Simulation summary

CCSD(T)//PBE0-D3(BJ) run on gas-phase reaction SnCl3(SH) → SnCl3 + SH (remark: not checked against measurements) finished: BDE_298 = 281.6 kJ mol⁻¹
r²SCAN+rVV10 run on α-cristobalite SiO2(101) with 4.9 single silanols per nm², band of the Si-O stretch of OH bonded to Si (mixed with the motion of the slab's own bonds; the lower in wavenumber of 2 such; one mode per cell) at the reacting site after the step O-H* + SiMe2(NMe2)2 → O-SiMe(NMe2)2* + CH4, 1.6 nm² cell (remark: such values missed their lab check in r2SCAN+rVV10; the product may have lower forms) finished: wave number (harmonic) = 909 cm-1, harmonic vibrational frequency upon H-to-D isotopic substitution = 911 cm-1
r²SCAN+rVV10 run on polar o-phase (Pca21) ZrO2 (001) film with 2 layers of metal ions and vacuum on both sides, bare slab, polar direction along c, face labels follow the polarization of the bulk-truncated structure (remark: this method missed its lab check; the film left that phase as it relaxed, and what it became depends on the search) finished: deviation of the cation interplanar spacing d_1,2 from its bulk value (planes indexed from the surface with positive polarization charge) = 8.6 %
LAK run on HfCuGa [P63/mmc], r2SCAN structure (remark: the lattice has imaginary phonons at 295 K in one or more functionals) finished: v_F (Fermi-surface average) = 5.53 ×10⁵ m/s
r²SCAN-D4//ωB97X-D3(BJ) run on gas-phase EI fragmentation pathway SiH3Br + e⁻ → SiH3 + Br⁺ + 2e⁻ (remark: not checked against measurements) finished: thermochemical threshold E_th(0 K) = 15.65 eV
PBE0-D3(BJ) run on gaseous NbH(NMe2)4 finished: dipole moment = 1.73 D, E(HOMO) = -5.71 eV, calculated HOMO/LUMO gap, ΔE_H-L = 5.35 eV, zero-point vibrational energy (ZPVE) = 878.6 kJ mol⁻¹, standard-state entropy at 298 K = 616 J/(mol K), harmonic wavenumber of the strongest infrared band = 2970 cm-1
PBEsol on rescaled r²SCAN geometries (VASP) run on GaP [F-43m, #216], substitutional Ge on the Ga sublattice at an anti-phase boundary on (110), after in-plane sliding from the ideal configuration, defect charge +1, with respect to the same defect in the bulk (remark: not checked against measurements; the reference site may not be converged) finished: site energy at 0.9 Å from the fault center with 3 P and 1 Ga neighbors = -0.340 eV, site energy at 2.9 Å from the fault center with 4 P neighbors = 0.059 eV
binary-encounter-Bethe (BEB) theory on Hartree-Fock orbitals with an ωB97M-V threshold run on gaseous GeHEt, name: ethylhydridogermanium (remark: not checked against measurements) finished: total electron impact ionisation cross-section at 10 eV = 0.418 Å², total electron impact ionisation cross-section at 12 eV = 1.10 Å², total electron impact ionisation cross-section at 15 eV = 2.32 Å², total electron impact ionisation cross-section at 20 eV = 4.63 Å², total electron impact ionisation cross-section at 30 eV = 7.71 Å², total electron impact ionisation cross-section at 50 eV = 9.82 Å²
RPBE//rev-vdW-DF2 run on CH2C adspecies on the Si termination of Mo5Si3(110) (remark: the same calculation in rev-vdW-DF2 missed its lab check) finished: energy of formation from CH4(g) and H2(g) = 2.55 eV
rev-vdW-DF2//r²SCAN+rVV10 run on clean TiN(100), bis(tert-butylimido)bis(dimethylamido)molybdenum adsorbed on a full inhibitor layer of aniline (bound by aniline → C6H6N* + ½ H2; 4.5 per nm²), less one molecule per cell,, lateral cell area: 1.78 nm² (remark: not checked against measurements) finished: energy change on adsorption of the intact molecule (negative if bound) = -0.63 eV
r²SCAN+rVV10 run on (100) ScF3 at the fivefold site, reaction Sc(acac)2* + F* + Hacac(g) → Sc(acac)3* + HF(g) at a top Sc atom (originally bonded to 5 F), lateral cell area of 1.62 nm² (remark: not checked against measurements; a state may be metastable; crowded by its periodic images; includes a rearrangement of the surface) finished: reaction energy of ligand uptake = 1.57 eV
scalar-relativistic MP2 run on an isolated pair of neutral F and Ar atoms, lowest electronic state found, head-on collision, by centre-of-mass energy (remark: not checked against measurements) finished: distance of closest approach at 1 eV = 1.875 angstrom, distance of closest approach at 3 eV = 1.580 angstrom, distance of closest approach at 10 eV = 1.269 angstrom, distance of closest approach at 30 eV = 1.002 angstrom, distance of closest approach at 100 eV = 0.765 angstrom, distance of closest approach at 300 eV = 0.571 angstrom
r²SCAN+rVV10//rev-vdW-DF2 run on Ti(CH3)Cl* → TiCl* + CH3* on the Al-terminated γ-TiAl (110) surface (remark: the same calculation in rev-vdW-DF2 missed its lab check; the energy of spin polarization is rev-vdW-DF2's; the slab's lower magnetic state isn't used) finished: E_a from the adsorbed reactant = 1.20 eV
rev-vdW-DF2//r²SCAN+rVV10 run on bare W(110), reaction HfCp(NMe2)3 → Hf(NMe2)3* + C5H5* (HfCp(NMe2)3 = (cyclopentadienyl)tris(dimethylamido)hafnium), 1.13 nm² cell (remark: r2SCAN+rVV10 missed its lab check on barriers; a higher saddle may lie on the way; crowded by its periodic images; the adsorbed molecule has a nearly broken bond; the saddle may be that of another motion) finished: activation barrier relative to the adsorbed state = 1.25 eV
B2GP-PLYP-D3(BJ)//ωB97X-D3(BJ) run on F⁻ production by DEA to gas-phase SOF3 with SOF2 as the neutral fragment (remark: not checked against measurements) finished: thermochemical threshold E_th(0 K) = -2.48 eV
rev-vdW-DF2//r²SCAN+rVV10 run on amorphous Si3N4 with 4.3 NH2 and 4.3 NH per nm², reaction N-H* + Ru(tmm)(CO)3 → N-Ru(CO)3(tmm·H)* (Ru(tmm)(CO)3 = tricarbonyl(trimethylenemethane)ruthenium) at a full inhibitor layer of HCOOH (bound by HCOOH + NH2* → CHO2* + NH3; 4.3 per nm²), less one molecule per cell,, 1.16 nm² cell (remark: not checked against measurements; its edge-sharing tetrahedra may be unusually reactive; one patch of a glass that a learned potential made; the slab has a lower form) finished: final-state energy with products adsorbed, relative to reactants at infinite separation = 0.10 eV